r²SCAN predicts that orthorhombic OsTeS [Pmn2_1, No. 31] has a static relative permittivity of 21.0.
r²SCAN+rVV10 predicts that trigonal K2HfF6 [P-3, No. 147] has a static relative permittivity of 7.4.